Simulation summary

compound	space group	case	method	remark	γ_surf [J/m2]	measured
HfGeTe4	Cmc21	(110) surface, 7.7 Å film	GGA-PBEsol	-	0.62	-
Ta2BP	R-3m	(11-20) surface, 10.0 Å film	GGA-PBE	doubtful: it includes the strain energy of another functional's geometry	2.39	-
Zn2Ag	No. 194	(10-10) surface, slab thickness = 4.4 Å	MACE-MPA-0 (machine-learned potential)	-	0.72	-
WTa	No. 65	(010) surface, slab thickness = 9.3 Å	WC	doubtful: it includes the strain energy of another functional's geometry	2.94	-
zinc-blende AlP	F-43m	(110) surface, 5.8 Å film	GGA-PBE	doubtful: it includes the strain energy of another functional's geometry	0.96	-
InSc2N3	No. 164	(10-10) surface, slab thickness = 5.6 Å	GGA-PBEsol	-	2.82	-
alpha-PbO2-type SnO2	Pbcn	(100) surface, 7.1 Å film	MACE-MPA-0 (machine-learned potential)	-	1.57	-
SbGa2P2As	No. 44	(100) surface, slab thickness = 7.8 Å	GGA-PBE	-	0.53	-
HgZnTe2	R3m	(11-20) surface, 6.7 Å film	GGA-PBEsol	-	0.24	-
SnMgAs2	No. 160	(11-20) surface, slab thickness = 4.3 Å	RPBE	-	0.34	-
NbTi2Zr2N5	No. 71	(010) surface, slab thickness = 4.4 Å	GGA-PBEsol	-	1.50	-
MgAgAs-type SnAuSc	-	(110) surface, slab thickness = 6.9 Å	GGA-PBE	-	1.24	-
PtHfSi2	No. 31	(100) surface, slab thickness = 8.2 Å	revPBE	doubtful: it includes the strain energy of another functional's geometry	1.04	-
NiBe3	No. 139	(100) surface, slab thickness = 6.3 Å	r²SCAN	doubtful: it includes the strain energy of another functional's geometry	2.51	-
ordered InP0.5Sb0.5	No. 160	(11-20) surface, slab thickness = 4.4 Å	GGA-PBEsol	-	0.40	-
cubic BAs	F-43m	(110) surface, 16.9 Å film	LAK	doubtful: it includes the strain energy of another functional's geometry	1.61	-
AlScP2	No. 156	(11-20) surface, slab thickness = 8.0 Å	GGA-PBEsol	-	0.80	-
ordered Hf0.5Zr0.5	No. 187	(11-20) surface, slab thickness = 4.8 Å	GGA-PBEsol	-	1.90	-
Ta3Hf2	No. 12	(001) surface, slab thickness = 8.7 Å	GGA-PBE	doubtful: it includes the strain energy of another functional's geometry	2.16	-
rock salt cesium iodide	-	(110) surface, slab thickness = 10.8 Å	PET-OMAD-S (machine-learned potential)	-	0.13	-
AlNiCoTi	No. 99	(110) surface, slab thickness = 6.2 Å	r²SCAN	doubtful: it includes the strain energy of another functional's geometry	1.74	-
KSbO3	R-3	(11-20) surface, 11.0 Å film	PBE+D3(BJ)	doubtful: it includes the strain energy of another functional's geometry	0.82	-
rock salt vanadium carbide	-	(001) surface, slab thickness = 4.1 Å	r²SCAN	-	1.52	VC (Fm-3m): mean surface energy 1.35 J/m²
ZnMg2O3	No. 71	(001) surface, slab thickness = 18.2 Å	SevenNet-0+D3(BJ) (machine-learned potential)	-	2.49	-